Computed values

Calculations on an O vacancy with one H 2.4 Å away (charge 0; as H on metal; the missing O was bonded to 3 In and 1 Ga; the metals nearest to the vacant site are Ga at 1.6 Å, In at 2.3 Å, In at 2.5 Å, In at 3.6 Å and Ga at 3.8 Å) in amorphous multicomponent oxide with In, Ga and Zn cations in a mole ratio of 3:1:1 with HSE06 on r²SCAN geometries (remark: not checked against measurements; a learned potential made the glass; it may ionize in a larger cell; this form is never the stable one in HSE06) yield an rms EPR linewidth ΔB$_{rms}$ (whole pattern, In, Ga and H hyperfine structure) of 148.6 mT, a standard deviation σ of the entire In, Ga and H hyperfine pattern in ESR after removing the nucleus with the largest contribution of 29.5 mT and a spin PR (fraction of the ~170-atom supercell) of 0.026.
With r²SCAN-D4/SMD//B3LYP-D4, we obtain for Si-H bond breaking of Si(GeH$_{3}$)$_{3}$-H, modeling SiGe, by water with the help of NH$_{3}$ in aqueous medium (with 3 extra explicit water molecules and 1 M etchant, via an associative route) (remark: this method missed its lab check; the change with temperature is unreliable) a log10 of the Eyring rate constant per bond (s⁻¹) at 80 °C and 1 M etchant of -2.0.
With DFT-r2SCAN, we obtain for an O atom (bonded to 2 Ga and 1 Zn; 3.30 Å from the defect) at an O vacancy holding one H (charge -1; as H on metal; the missing O was bonded to 1 In, 1 Ga and 1 Zn; nearest metals Ga at 1.8 Å, Zn at 2.5 Å, In at 2.6 Å, Zn at 3.0 Å and In at 3.5 Å) in amorphous In-Ga-Zn oxide (In:Ga:Zn = 4:2:3) (remark: such values missed their lab check; a learned potential made the glass; it may ionize in a larger cell; metals trap two of the electrons, and in HSE06 such forms are almost never as stable as charge +1) a ¹⁷O quadrupole coupling constant (C_Q) of 4.49 MHz and an asymmetry η$_{Q}$ of the quadrupole coupling tensor of 0.37.
Calculations on the reaction SiH3Cl* → SiH2Cl* + H* on Si-terminated NiSi2(111) precovered with 15.6 Si per nm² (1.15 nm² cell) with harmonic transition-state theory on rev-vdW-DF2 (remark: this method missed its lab check on clean surfaces' barriers) yield a log10(k$_{f}$/s⁻¹) at 200 °C of 4.1, a log10(k$_{f}$/s⁻¹) at 300 °C of 5.4, a log10(k$_{f}$/s⁻¹) at 400 °C of 6.3 and a log10 of the reactive sticking coefficient at 300 °C of -7.3.
Calculations on an O atom (bonded to 2 In and 2 Zn; 3.64 Å from the defect) at an O vacancy holding two H (charge 0; as two H on metals; the missing O was bonded to 2 In, 1 Ga and 1 Zn; nearest metals In at 2.0 Å, In at 2.2 Å, Ga at 2.3 Å, Zn at 2.8 Å and Ga at 3.3 Å) in amorphous In-Ga-Zn oxide (In:Ga:Zn = 3:1:2) with DFT-r2SCAN (remark: not checked against measurements; a learned potential made the glass; includes a lasting rearrangement of the glass; with the core hole its sign may differ) yield an O 1s XPS binding energy shift (initial-state approximation) referenced to the mean of all O sites in the defect-free film of 0.38 eV and an initial-state O 1s core-level binding energy shift relative to the same atom in the defect-free structure of 0.00 eV.
Calculations on perovskite BaTiO3 with 6 Nd for Ba and 6 Al for Ti in 8 formula units (one quasi-random cell, stress-free, space group Ama2, pseudocubic axes a ≤ b ≤ c, single domain at 0 K and fixed strain) with DFT (LDA) (remark: not checked against measurements) yield an effective dielectric constant along the a axis over a ±1 MV/cm field range of 34.0, a dielectric polarisation induced along a by a 1 MV cm⁻¹ field of 2.92 μC/cm² and an energy storage density at 1 MV/cm along the a axis of 1.46 J/cm³.
Calculations on NH$_{3}$-promoted Si–N hydrolysis of the silicon nitride model cluster SiH(OH)$_{2}$-NHSiH$_{3}$ in water (with 3 extra explicit water molecules and 1 M etchant, via an associative route) with ωB97M-V/C-PCM//B3LYP-D4 (remark: this method missed its lab check; in ωB97M-V/SMD it lies below a neighboring minimum, so is no barrier from that side) yield a ΔG(TS3, Si–N cleavage) vs. separated reactants at 25 °C of 26.6 kJ mol⁻¹.
Calculations on hexafluorobutadiene adsorbed on fluorinated bixbyite Y2O3(111), with 3.1 bridging F per nm² (molecular adsorption, coverage 0.52 nm⁻²) with ωB97M-V//r²SCAN+rVV10 (remark: not checked against measurements; at best metastable, as a reacted form is lower in r2SCAN+rVV10) yield a binding energy to the surface (negative if bound) of -2.35 eV.
Calculations on ABC-type thermal ALD of Ir on Ir(100) (A = IrCp(CO)2, B = O$_{2}$, C = H$_{2}$) (doses: 10 Pa for 2 s then 100 Pa for 10 s then 100 Pa for 10 s, with 5 s purges) with a mean-field microkinetic model on rev-vdW-DF2 (worse than guessing on published processes) (remark: this model missed its lab check; the precursor already loosens a ligand as it lands; the model has no sink for the precursor's carbon, so any that stays limits growth; no sign that the precursor is stable; the precursor may go on decomposing, so the real window may end far lower; the film may be impure; near this end, the outcome rests on a by-product's vapour pressure, which is very unsure; near this end, etching may be this functional's error) yield an upper edge of the ALD window within the scanned range of 50 to 400 °C of 375 °C.
Calculations on a nearest-neighbor N$_{\mathrm{O}}$–V$_{\mathrm{O}}$ pair in zircon-type HfSiO$_{4}$ (charge +3, atom: Hf with 6 O at 2.02 to 2.31 Å and 1 N at 2.34 Å, 2.3 Å from the defect) with HSE06 ΔSCF on r²SCAN geometries (remark: such values missed their lab check, which had only other elements; the frozen core may make Hf's shifts 10 to 20% too large) yield a ΔBE(Hf 4f) vs. defect-free bulk of 1.05 eV.
With r²SCAN+rVV10, we obtain for a shorted capacitor of wurtzite Al0.67Sc0.33N (0001) on Pt(111) and under W-ended WN(0001) (8 cation planes thick, ordered alloy with zigzag chains of the rarer cation, fcc Pt and NiAs-type WN strained to fit the film, abrupt single-domain model, polarized toward the top interface, at the interface that the polarization points toward) (remark: not checked against measurements) a number of contacts per unit area between film Sc and electrode W atoms of 25.3 per nm², a min. contact length (film Sc to electrode W) of 2.78 Å, an average Sc(film)–W(electrode) contact distance of 3.68 Å, a number of contacts per unit area between film Al and electrode W atoms of 21.7 per nm², a min. contact length (film Al to electrode W) of 2.92 Å and an average Al(film)–W(electrode) contact distance of 3.00 Å.
With DFT-HSE06, we obtain for Er on Al's site in InAlP2 in P-4m2 a shortest Er–P separation, defect charge 0 of 2.66 Å and an erbium displacement from the lattice site in the 0 charge state of 0.01 Å.
With DFT-r2SCAN, we obtain for the 12 Ga atoms in gallium zinc oxide (amorphous, 1 Ga per 5 Zn) (non-defective cell, melt-quench realization 3) (remark: such values missed their lab check; a learned potential made the glass) a mean absolute ⁷¹Ga NQCC (C_Q) over all Ga nuclei of 14.3 MHz and a mean abs(C_Q) of ⁷¹Ga (11 sites, Ga–O CN = 4) of 14.8 MHz.
Calculations on a gain peak (mostly the O-H stretch of hydrogen-bonded OH bonded to Si) in the infrared difference spectrum (after less before, reacting groups only, field normal to the surface, 20 cm-1 line width) of the step O-Ru(C5H5)* + HCOOH → O-Ru(O2CH)* + CpH (earlier: RuCp2 binds at O-H and loses Cp as CpH) on α-cristobalite SiO$_{2}$(101) slab bearing 4.9 single silanols (≡Si-OH) per square nanometer of surface (cell covering 1.6 square nanometres) with r²SCAN+rVV10 (remark: not checked against measurements; the product may have lower forms) yield an IR intensity increase ΔI per cell, as one line of the same peak height of 200 km/mol.
Calculations on an O atom (bonded to 2 In and 2 Zn; to 2 In, 1 Ga and 1 Zn without the defect; 3.04 Å from the defect) at an O vacancy holding one H (charge +1; as H on metal; the missing O was bonded to 2 Ga and 1 Zn; nearest metals Ga at 1.7 Å, Zn at 2.1 Å, Ga at 2.8 Å, Zn at 2.9 Å and In at 3.4 Å) in amorphous multicomponent oxide with In, Ga and Zn cations in a mole ratio of 2:1:2 with DFT-r2SCAN (remark: such values missed their lab check; a learned potential made the glass; includes a lasting rearrangement of the glass) yield a ¹⁷O quadrupole coupling constant (C_Q) of 2.59 MHz and an asymmetry η$_{Q}$ of the quadrupole coupling tensor of 0.80.
With RPBE//r²SCAN+rVV10, we obtain for the reaction GeH3(g) + H* → GeH4(g) (abstraction by a radical) at a surface Ge atom next to Si on H-saturated Si(001)-(2×1) surface (calculated in a cell of 2.36 square nanometers) (remark: r2SCAN+rVV10 missed its lab check on barriers; a barrierless path may exist) an intrinsic activation energy (adsorbed state to transition state) of 0.01 eV, an energy of the activated complex with the isolated reactants taken as zero of 0.13 eV, an activation barrier for the reverse reaction, starting from the adsorbed products of 0.63 eV and an overall kinetic barrier (largest E$_{later}$ − E$_{earlier}$ over all pairs of states, counting desorption) of 0.13 eV.
Calculations on Al3 Ta1 in I4/mmm, No. 139 (D022 lattice held at a constant hydrostatic pressure of 8 GPa and strained in tension along [001], other stresses relaxed, stress and strain counted from the state at pressure) with DFT-r2SCAN (remark: past the first instability in r2SCAN) yield a dilatation at 17.5% applied strain in tension of 13.2 %, a dilatation at 20% applied strain in tension of 15.2 %, a dilatation at 22.5% applied strain in tension of 17.2 %, a dilatation at 25% applied strain in tension of 19.3 %, a dilatation at 27.5% applied strain in tension of 21.3 % and a dilatation at 30% applied strain in tension of 23.4 %.
Calculations on an ordered monolayer of the sulfonic acid C8H18O3S (R-SO3H → RSO3* + H*, R = octyl, H* on a surface anion) on bare tetragonal SrTiO3(001), SrO-ended (coverage 4.95 molecules nm⁻², 3 per surface cell) with rev-vdW-DF2 (remark: this kind of calculation missed its lab check; such tilts were far too large) yield an avg. tail tilt vs. surface normal of 30 deg.
With rev-vdW-DF2, we obtain for CHCHCHCHC* → CHCHC* + C$_{2}$H$_{2}$* on HfSi(210) (Si-term., b < c < a) (remark: this method missed its lab check; a much lower path may exist) a transition-state energy relative to the adsorbed reactant of 1.60 eV.
Calculations on sulfur on the oxygen site near the a-HfO$_{2}$/1L-MoS$_{2}$ interface (at a depth of 6.0 Å in amorphous HfO$_{2}$ from interface 1, 3-fold coordinated by Hf) with HSE06+D3(BJ) (remark: one site in one model; a metastable level; this method missed its lab check; includes rebonding) yield a vertical charge transition level (+1 → 0, at the charge-+1 geometry) above the valence band edge of monolayer MoS$_{2}$ of 1.60 eV, a Franck-Condon shift in the final state of the +1 → 0 charge transition of 1.17 eV and a configuration coordinate displacement ΔQ for the +1/0 transition of 5.5 amu^½ Å.
With HSE06-D3(BJ) on r²SCAN+rVV10 geometries, we obtain for an antiparallel bilayer of GaSe-type AlS on HfS2 in AbC CbbC stacking (stacking written from the bottom layer up, anion sites capitalized, lattice mismatch fully accommodated by strain) (remark: not checked against measurements; sensitive to the layer spacing, which this method didn't relax) an energy relative to AbC AccA stacking of 92.36 meV per unit cell.
With DFT-r2SCAN, we obtain for a free-standing 0.98 nm thick (100) film of Nb3Al in Pm-3n (7 atomic layers, both faces Al/Nb-terminated, 300 K, current along the more conductive in-plane <100> axis) (remark: not checked against measurements; magnetic here, unlike the bulk, perhaps spuriously; functionals differ widely on its moments) a G$_{ball}$/W of 5.03 G₀/nm, a ballistic conductance per unit cross-sectional area of 0.399 ×10¹⁵ S/m², a bulk-normalized ballistic conductance per area of 0.414, a CRTA conductivity divided by the bulk value at identical τ of 0.283 and a relative contribution of the majority spin channel to the total ballistic conductance of 54 %.
Calculations on the reaction Al(C2H5)3* → Al(C2H5)2* + C2H5* on Al/Ru-terminated RuAl(110) with r²SCAN+rVV10//rev-vdW-DF2 (remark: the same calculation in rev-vdW-DF2 missed its lab check; the slab's lower magnetic state isn't used) yield a transition-state energy relative to the adsorbed reactant of 0.34 eV and an apparent activation barrier, referenced to the gas-phase reactant of -2.43 eV.
With DFT-PBEsol, we obtain for a single Mg adatom at an A step (with a square microfacet) of Mg(0001) a total-energy difference, adatom at the base of the step minus adatom on the terrace of -0.744 eV.